Calculated properties

At the DFT (r2SCAN) level, Al2Sn2S5 [Pna21] shows a bulk modulus B of 26 GPa. According to r2SCAN+rVV10, Cu8As [I4/mmm] has a bulk modulus B of 158 GPa. At the DFT-PBEsol level, Pb3GeO5 [P21] shows a bulk modulus B of 29 GPa. According to r2SCAN+rVV10, GeO₈P₂Zn [P3₂21, trigonal] has a bulk modulus B of 43 GPa. According to DFT (r2SCAN), intermetallic GdPd [Cmcm, orthorhombic] has a bulk modulus B of 85 GPa. At the r2SCAN+rVV10 level, RbNa2HoI6 [C2] shows a bulk modulus B of 9 GPa. At the r2SCAN+rVV10 level, RhTh3Te2 [C2/m] shows a bulk modulus B of 72 GPa. At the DFT (r2SCAN) level, La5AlSi2O13 [P21/m] shows a bulk modulus B of 129 GPa. According to r2SCAN+rVV10, magnesium zinc selenide (Mg₄ZnSe₅) [R3m, rhombohedral] has a bulk modulus B of 53 GPa. According to DFT (r2SCAN), manganese cobalt aluminum boride (Mn₂CoAl₂B₂) [Cmmm, orthorhombic] has a bulk modulus B of 147 GPa. According to DFT (r2SCAN), V8O15 [P-1] has a bulk modulus B of 204 GPa. According to DFT-PBEsol, intermetallic Sc₃Co₂In₄ [P6̄, hexagonal] has a bulk modulus B of 94 GPa.